Calculated properties

| compound | case | functional | remark | result |
|---|---|---|---|---|
| model native oxide of W: a-WO₃, 4.1 OH nm⁻² | reaction Mo(C6H6)2 → C12H11Mo* + H* (by C-H scission), 1.46 nm² periodic slab model | rev-vdW-DF2//r2SCAN+rVV10 | r2SCAN+rVV10 missed its lab check on barriers; a higher saddle may lie on the way; a lower path may exist; an electron probably moves on adsorption; may be too low, as electrons probably enter the slab's coarsely sampled conduction band; one patch of a glass that a learned potential made; the adsorbed molecule is an ion; the path was followed in a higher electronic state | activation barrier (from the adsorbed state) 1.62 eV |
| O_i in a-In-Ga-Zn-O (In:Ga:Zn = 3:2:1) | at a site where it rests at charge 0 as a peroxide ion, with O bonded to Ga at 1.93 Å, In at 2.28 Å, and O bonded to In at 2.25 Å | HSE06 | a learned potential made the glass; not checked against measurements, and a related check on crystals missed; a single hole may be bound too weakly; one site in one model; a lower form of another sort isn't counted | transition level below conduction band (-1/-2) 1.69 eV; transition level above valence band (-1/-2) 0.81 eV |
| AlN | Mn(Al), q = -1, spin state 2S = 5 | PBEsol | - | distance from Mn to N (the 3 nearest N) 2.03 Å; stretching force constant between Mn and N (the 3 nearest N) 6.8 eV/Å²; distance from Mn to N (the 4th nearest N) 2.04 Å; stretching force constant between Mn and N (the 4th nearest N) 5.6 eV/Å² |
| amorphous In-Ga-Zn oxide (In:Ga:Zn = 5:1:6) | In atom (bonded to 6 O; 3.80 Å from the defect) at an O vacancy holding one H (charge -1; as H on metal; the missing O was bonded to 1 In, 1 Ga and 1 Zn; nearest metals In at 1.7 Å, In at 2.0 Å, In at 2.3 Å, Zn at 2.3 Å and Zn at 3.7 Å) | HSE06 on r2SCAN geometries | such values missed their lab check, which had only other elements; a learned potential made the glass; the structure isn't a minimum in HSE06; metals trap two of the electrons, and in HSE06 such forms are almost never as stable as charge +1; the sign means little, as η is near 1 | quadrupole coupling C_Q of ¹¹⁵In -119 MHz |